Computed values

According to HSE06-D3(BJ) on r²SCAN+rVV10 geometries, a bilayer of H-WSTe (S-W-Te from the bottom) on WSe2 in AbA AcA stacking (sites lettered from the bottom, anions in capitals, strained to a common lattice) (remark: not checked against measurements) has a ΔV (top vacuum − bottom vacuum) of 1487.4 mV. According to r²SCAN+rVV10, NH3 on clean NiSi(010) (Pnma setting, b the shortest axis) (coverage 0.89 per nm², intact) (remark: the thin slab distorts; the surface is metastable, as it has a lower form) has a Bader charge on the adsorbate (net, positive for electron loss) of -0.02 e and an adsorption-induced work function change of -0.82 eV. According to rev-vdW-DF2, the reaction CHCHCHCH* → CHCHCHC* + H* on Si-terminated C54-TiSi2(111) (remark: not checked against measurements; the surface itself rearranges) has a reaction energy with each species adsorbed separately of 0.15 eV. At the r²SCAN+rVV10 level, W-site Nb in free-standing 2H-WS2 single layer shows a lowest-energy charge state for a mid-gap Fermi level of -1 e.